First-principles data

## YZn3 (space group Pnma), (001) surface, 5.0 Å film
PET-OMAD-S (machine-learned potential) results
surface energy γ: 1.18 J/m^2

## WAg(110) slab (space group Cmme, no. 67), 10.3 Å slab
r2SCAN+D3(BJ)-ATM results
average DOS within approximately ±0.2 eV of the Fermi level: 0.552 states/eV per atom

## Ru4Co3Ir5 (space group C2, no. 5)
DFT (r2SCAN) results
average distance from Co to its 12 nearest neighbors: 2.646 angstrom
average distance from Ir to its 12 nearest neighbors: 2.657 angstrom

## Ca2MnNi4Ge3 (space group C222, no. 21), Y_{Ca}, substituted fraction x = 1/6
DFT (r2SCAN) results
remark: not the ground state
average DOS within approximately ±0.4 eV of the Fermi level: 0.624 states/eV per atom
DOS spin polarization near EF: 0.33 %
net spin magnetization integrated over the cell: 11.89 μB
largest on-site spin moment: 3.875 μB

## CaYPd6 (space group P-6m2), neutral Pd vacancy (site 1 of 2), 24-atom cell, from the pure elements
DFT (r2SCAN) results
formation energy E_f: 1.16 eV

## HfCo6Zn5, (010) film, about 12 Å thick ({110} on the underlying cubic axes), with Hg for the outermost Zn
PBEsol+DMFT results
largest local d moment surviving at long times in the paramagnet: 0.637 μB
highest instantaneous on-site magnetic moment of the d electrons: 1.471 μB
quasiparticle mass renormalisation: 1.949

## Hf5ZrN6 (space group P-6, no. 174)
DFT-PBEsol results
cell volume per atom: 12.6 Å3/atom

## AcHBrI (space group R3m, no. 160), Cl_{Br}, substituted fraction x = 1/7
HSE06+SOC results
calculated largest spacing between adjacent energy levels near the Fermi level: 4.464 eV
calculated electronic gap between occupied and empty levels: 4.464 eV

## TaAgPdCu (space group P4/nmm)
DFT-PBEsol results
remark: doubtful
energy relative to the composition-weighted average of TaAg2Cu and TaPd2Cu in their P4/mmm forms: 0.092 meV/atom

## W3Ag(010) slab (space group Immm, no. 71), 8.8 Å slab
DFT (r2SCAN) results
work function: 4.96 eV

## CaTi2O4 (space group Cmcm, no. 63), Ba_{Ca}, x_Ba = 25%
MGGAC results
average DOS within approximately ±0.4 eV of the Fermi level: 0.394 states/eV per atom

## TiSi6C7 (space group Imm2, no. 44)
DFT-PBEsol results
remark: doubtful
mean clamped-ion dielectric constant: 8.895
polarization-averaged long-wavelength refractive index: 2.982

## Cs2AlH5 (space group P4/mmm, no. 123)
DFT-PBEsol results
electron band mass: 0.51 mₑ

## Ti6Co7 (space group R-3m, no. 166)
MACE-MPA-0 (machine-learned potential) results
formation energy per atom: -0.31 eV/atom

## TiRu3P2(010) slab (space group Pmc21, no. 26), 6.8 Å slab
DFT (LDA) results
work function: 3.76 eV

## Hg3Zn2Te5 (space group Cm), V substituting for Zn, 1 in 6
DFT (r2SCAN) results
remark: doubtful: the moment doesn't fit the electron count, so bands are partly filled on this k-mesh
calculated electronic gap between occupied and empty levels: 0.000 eV

## LaIrRhAs2(100) slab (space group P4/nmm, no. 129), 4.3 Å slab
DFT (r2SCAN) results
work function: 3.72 eV

## GeSi6 (space group R-3m), neutral Cu interstitial, 42-atom cell
DFT (r2SCAN) results
maximum atomic displacement in the host lattice: 0.062 angstrom

## NbSeI(110) slab (space group F-43m, no. 216), 9.4 Å slab
DFT (r2SCAN) results
remark: doubtful: the gap is so narrow that the bands may be crossed or inverted
calculated smallest valence-to-conduction band gap at the same k-point: 0.023 eV

## CuGeF6 (space group P-1, no. 2), V_{F}⁰ (site 2 of 3), 32-atom host supercell
SOGGA11 results
net spin magnetization integrated over the cell: 3 μB
largest on-site spin moment: 0.653 μB

## Ti2VIr3 (space group P4/mmm), (101) surface, 11.0 Å film
DFT (LDA) results
work function: 4.11 eV

## Cu2CdSiS4(100) slab (space group I-42m, no. 121), 13.5 Å slab
WC results
electron affinity χ: 5.06 eV

## strontium peroxide (SrO2) (space group Immm, no. 71), (010) face, 10.9 Å slab
DFT (r2SCAN) results
electron affinity χ: 2.03 eV

## RhSn4 (space group C2/m, no. 12), Rh_{Sn}⁰, 30-atom host supercell
DFT (r2SCAN) results
average DOS within approximately ±0.4 eV of the Fermi level: 0.415 states/eV per atom